{"compound": "alpha-MnMoO4", "method": "r²SCAN+U with independent particles and r²SCAN+U's gap", "spread in the absorption edge across light polarizations [eV]": 0.22, "high-frequency dielectric constant ε_∞ in the independent-particle approximation": 4.63, "linear absorption coefficient at a wavelength of 589 nm [per μm]": 0.00, "theoretical maximum solar cell efficiency for a film 50 nm thick [%]": 4.0}